Simulation summary

MACE-MPA-0 (machine-learned potential) run on Pt2CoSi6 [Immm] finished: minimum optical phonon frequency ω_min at the Γ point (imaginary modes negative) = 63.72 cm⁻¹
Stillinger-Weber (force field) run on MoSSe, 2D sheet, +1.2% uniaxial strain along the shortest lattice vector (remark: without LO-TO splitting) finished: top zone-centre optical mode = 490 cm⁻¹
DFT (r2SCAN) run on YScAl4N6 [Cm] finished: directional harmonic mean hole mass ⟨1/mh*⟩⁻¹ = 1.431 m0
DFT-PBEsol run on Ba3ZrHf2O9 [P4/mmm] finished: formation enthalpy = -3.49 eV atom⁻¹
DFT-PBEsol run on WSeTe, 2D sheet, -0.5% uniaxial strain along the shortest lattice vector finished: electron affinity (EA) = 3.44 eV
DFT-PBEsol run on WSSe, sheet, +2.4% biaxial strain in its plane (remark: doubtful) finished: ionization potential (IP) = 5.74 eV
DFT (LDA) run on Sn2Ge5Se7 [C2/m] finished: computed energy band gap = 0.00 eV
DFT (r2SCAN) run on Ni2ZrHfSi4 [Pm] finished: DOS near EF (about ±0.2 eV) = 0.236 states/eV per atom